## TlSbO3 (P6322), (0001) surface
r2SCAN+rVV10 results
IP: 5.56 eV

## barium iridium oxide Ba3Ir2O9 (P63/mmc), (0001) face
DFT-r2SCAN results
IP: 4.81 eV

## GeHfO4(1 0 0) slab (I41/amd)
DFT-r2SCAN results
IP: 7.55 eV

## Br2CdClCs(2 1 1) slab (P4/mmm)
DFT-r2SCAN results
IP: 7.20 eV

## Ba2GaLaSe2Te3(0 1 0) slab (Ima2)
DFT-r2SCAN results
IP: 4.62 eV

## GaO4Sb(1 0 0) slab (Cmmm)
DFT-r2SCAN results
IP: 8.11 eV

## Al3Cs3OSSe4(1 0 0) slab (P21/c)
DFT-r2SCAN results
IP: 4.13 eV

## silver scandium selenide AgScSe2 (Fd-3m), (1 0 0) face
DFT-r2SCAN results
IP: 5.34 eV